When the Si_La-V_La complex in A-lanthana (charge -1, spin 1/2, about C1 symmetry, nucleus: La with 7 O at 2.35 to 2.99 Å, 4.15 Å from the atom with the most spin) is calculated with r2SCAN on HSE06 geometries (remark: this charge is never the stable one; the isotropic part lacks core polarization), the A_iso(¹³⁹La) is 2.65 MHz and the anisotropic ¹³⁹La hyperfine coupling constant b (A∥ = a + 2b) is 3.39 MHz.